DFT results

formula  symmetry  system  method  result
Ca₂MgNi₂  C2/m, No. 12  Mn_Mg, 1/7 substitution  r²SCAN  density of states within about 0.4 eV of the Fermi level 0.481 states/eV per atom; spin polarisation near the Fermi level -2.43 %; net spin moment of the cell 4.72 μB; largest spin moment on one atom 4.034 μB
FeCoNi₃(001) surface  Cmcm, No. 63  thickness t = 3.5 Å  r²SCAN  work function 4.67 eV